Simulation summary

According to DFT-r2SCAN, As in a void of the film (site 2, with 2 Ti and 6 Si as neighbours) at a contact of amorphous Ti0.50Si0.50 on Si, sample 1 has a volume added by the dopant of 18.2 Å³, an energy left once the dopant is taken out of 0.90 eV and a volume change left once the dopant is taken out, in size of 9.7 Å³. According to DFT-r2SCAN, sample 4 of Si0.5Ge0.5 contacted by amorphous Ti0.33(Si,Ge)0.67 with the Si atom at site 1 of plane 2 (adjacent to 1 Ge and 3 Si) replaced by Ga has a volume added by the dopant of 1.94 Å³, an energy left once the dopant is taken out of 0.0013 eV and a volume change left once the dopant is taken out, in size of 0.052 Å³. According to DFT-r2SCAN, the antimony impurity in a cavity of the amorphous Ti0.50Si0.50 overlayer at its contact with the silicon substrate (site 1, neighbouring 4 Ti and 5 Si, sample 23) has a volume added by the dopant of 16.3 Å³, an energy left once the dopant is taken out of 0.00036 eV and a volume change left once the dopant is taken out, in size of 0.0070 Å³. At the DFT-r2SCAN level, the B_Si defect at film site 2 of Si/a-Ti0.33Si0.67 interface sample 3 (coordination environment: 3 Ti, 2 Si) shows a volume added by the dopant of 0.237 Å³, an energy left once the dopant is taken out of 0.0036 eV and a volume change left once the dopant is taken out, in size of 0.40 Å³.